r2SCAN run on a Si vacancy near the interface of SiO2 on Si(110), 2.9 Å into the Si from interface 1, at a site bonded to 4 Si (remark: one site in one model; the same calculation in HSE06 missed its lab check) finished: energy of the 0/-1 charge transition level above the valence-band maximum of silicon = 0.49 eV
HSE06 run on O vacancy near an interface of the HfO2/SiO2/Si(110) stack, in SiO2 (amorphous), 2.5 Å away from its boundary with the upper (110) side of the Si slab, interface no. 1, site with 2-fold silicon coordination (remark: one site in one model; one charge is only metastable; not converged with the cell's size; this method missed its lab check) finished: energy of the +2/0 charge transition level above the valence-band maximum of silicon = -0.33 eV, depth of the (+2/0) transition level below the Si conduction band edge = 1.45 eV, (+2/0) charge transition level above the VBM of amorphous SiO2 = 3.30 eV, E_C − E_t (+2/0, a-SiO2) = 4.17 eV, (+2/0) charge transition level above the VBM of amorphous HfO2 = 2.53 eV, E_C − E_t (+2/0, a-HfO2) = 3.03 eV
HSE06 run on N vacancy with added 2 F near the interface of Si3N4 on Si(001), 0.1 Å deep in Si, measured from interface 1 (remark: one site in one model; this method missed its lab check) finished: energy of the +1/0 charge transition level above the valence-band maximum of silicon = 0.74 eV